Within HSE, Mg2Pb6Te5SSe2 [P1] (remark: doubtful: it includes the strain energy of another functional's geometry) is found to have an energy of mixing from MgPb3S3Se and MgPb3Te3Se in the Cm structure of 7.447 meV/atom.